- tetragonal Fe1 Pt1 Rh1 (I4mm), +1.2% shear strain between [001] and [100]: r2SCAN+SOC (remark: not the ground state) density of states within about 0.2 eV of the Fermi level 0.963 states/eV per atom, largest spin moment on one atom 3.232 μB, largest orbital moment on one atom, in size 0.056 μB
- rhombohedral N2 Si1 Zn1 (R3̄m): WC density of states within about 0.2 eV of the Fermi level 0.192 states/eV per atom, mean Fermi velocity 2.492 10⁵ m/s
- bcc Mo: LDA density of states within about 0.2 eV of the Fermi level 0.633 states/eV per atom, mean Fermi velocity 7.851 10⁵ m/s
- ThCuPO (P4/nmm): PBEsol density of states within about 0.2 eV of the Fermi level 0.058 states/eV per atom
- Mn2B (I4/mcm), at 2 GPa: TASK density of states within about 0.2 eV of the Fermi level 0.747 states/eV per atom
- monoclinic Fe1 Ni1 Pd2 (P2/m): PBEsol density of states within about 0.2 eV of the Fermi level 0.989 states/eV per atom, mean Fermi velocity 2.979 10⁵ m/s, spin polarisation near the Fermi level -69.62 %, largest spin moment on one atom 2.987 μB
- RuCoNiCu2Al5 (Amm2), -2.4% uniaxial strain along [001]: HSE06 density of states within about 0.2 eV of the Fermi level 0.195 states/eV per atom, spin polarisation near the Fermi level 12.82 %, largest spin moment on one atom 1.353 μB
- tetragonal Au1 Pd1 Ti1 (I4mm), -3% uniaxial strain along [110]: r2SCAN density of states within about 0.2 eV of the Fermi level 0.448 states/eV per atom, mean Fermi velocity 4.207 10⁵ m/s, energy relative to the unstrained cell 11.62 meV/atom, uniaxial stress, positive in tension -7.634 GPa
- hexagonal As1 Lu2 Te1 (P6₃/mmc), on the lattice of Sc2AsTe: HSE06 density of states within about 0.2 eV of the Fermi level 0.330 states/eV per atom
- tetragonal Al8 Au1 (I4/mmm), +1.5% biaxial strain in the (100) plane, other dimensions held: r2SCAN-L density of states within about 0.2 eV of the Fermi level 0.335 states/eV per atom
- cubic Lu1 N2 (Fm3̄m), on the lattice of NpN2: PBEsol+SOC density of states within about 0.2 eV of the Fermi level 1.208 states/eV per atom
- Ag3BiSe4 (I-42m): r2SCAN density of states within about 0.2 eV of the Fermi level 0.514 states/eV per atom
- tetragonal Ir1 Y2 Zn1 (P4/mmm): AM05 density of states within about 0.2 eV of the Fermi level 0.623 states/eV per atom
- tetragonal Ag4 Mo1 (I4/m), on the lattice of MoPd4: r2SCAN density of states within about 0.2 eV of the Fermi level 0.932 states/eV per atom
- orthorhombic Mo1 O3 Sr1 (Imma): HSE12+SOC (remark: doubtful) density of states within about 0.2 eV of the Fermi level 0.329 states/eV per atom
- monoclinic Cr2 Cu1 S4 (P2/m): LDA density of states within about 0.2 eV of the Fermi level 0.557 states/eV per atom, largest spin moment on one atom 2.342 μB